At the HISS+SOC level, Pb3Cd2S5 (I4/mmm) (+1.5% biaxial strain in the (100) plane) shows a calculated smallest direct gap of 0.885 eV and a hole mass (harmonic mean over directions) of 0.214 m_e.

At the SevenNet-l3i5 (machine-learned potential) level, tetragonal ordered Zr0.5Ti0.5PdSi (P-4m2, No. 115) shows a shear modulus (Hill average) of 36.05 GPa, a Young's modulus (Hill average) of 99.44 GPa, an elastic constant C11 of 189.5 GPa, an elastic constant C12 of 107.7 GPa, an elastic constant C13 of 117.8 GPa and an elastic constant C33 of 171.2 GPa.